With r²SCAN, we obtain for Y₂GaP in Cmcm, no. 63 a lightness (L*) of 69, a redness (a*) of -1, a b* of 0.00 and a CIELAB chroma of 1.
With r²SCAN, we obtain for Ba₂Au₅In₃ in P4̄m2, no. 115 a lightness (L*) of 82, a redness (a*) of 3, a b* of 6 and a CIELAB chroma of 6.